Computed values

wurtzite ZnO in P63mc, Cu on Zn's site next to S on O's site, charge +2, spin 1/2, about C1 symmetry, nucleus: Zn with 4 O at 1.91 to 2.03 Å and 1 Cu at 2.59 Å, 2.59 Å from the atom with the most spin
functional: r2SCAN on HSE06 geometries
remark: the sign means little, as η is near 1
⁶⁷Zn quadrupolar coupling constant C_Q: 15.6 MHz